crystal	space group	case	functional	result
GaLa3O	Pm-3m, #221	(210) slab	r2SCAN+rVV10	work function 2.79 eV
rocksalt hafnium mononitride	-	-	r2SCAN	magnetic moment 0.00 μB/atom
ZnIn3AsSe4	P1	-	AMSET without the carriers' screening of phonons (r2SCAN's bands fitted to HSE06's, with spin-orbit coupling)	share of polar phonons in the pure crystal's scattering of holes at 600 K 94 %; ratio of the best axis's peak power factor with holes at 600 K by AMSET to the worst axis's at that doping 1.3; peak power factor with holes at 600 K by AMSET along the best axis 13.3 μW/(cm K²); conductivity with 10¹⁹ holes per cm³ at 600 K by AMSET 23 S/cm; mobility with 10¹⁹ holes per cm³ at 600 K by AMSET 14 cm²/(V s)
B20 rhodium silicide	P213, #198	(100) slab	PBEsol	work function 4.62 eV
Cu	Fm-3m	-	r2SCAN, with independent particles	film's extinction coefficient k at 365 nm 2.31; film's refractive index n at 365 nm 1.41
LiY2Ti2O5S2	Immm	-	r2SCAN	formation energy -3.02 eV/atom
V3Mg2Cu2KO12	C2/c, #15	-	r2SCAN+U	magnetic moment 0.00 μB/atom
Hg4MgTe5	I-4m2, #119	-	HSEsol	magnetic moment 0.00 μB/atom